With rev-vdW-DF2, we obtain for adsorbed CH₂C(O)CHC(CH)O on Al/Ru-terminated RuAl(110) a d(C_ads–Ru_surf), shortest of 2.05 angstrom, a d(C_ads–Al_surf), shortest of 2.45 angstrom, a d(O_ads–Al_surf), shortest of 1.83 angstrom, a max. C-C bond length (adsorbate) of 1.47 angstrom and a d_C–O of the adsorbed species of 1.35 angstrom.